Computed values

Compound	Space group	Case	Method	Remark	IP [eV]
V₂Pt₃S₃Se₇	Cm	two-dimensional (2D) nanosheet, 1-layer slab	rVV10	doubtful	5.2
BaLaNO (11-20)	R3m	slab thickness = 9.4 Å	HISS	-	2.8
cubic CaZrF₆ (001)	Fm-3m	slab thickness = 8.5 Å	LDA	-	9.8
Zn₃S₂Se (110)	Cmc2₁	slab thickness = 7.6 Å	r²SCAN	-	6.3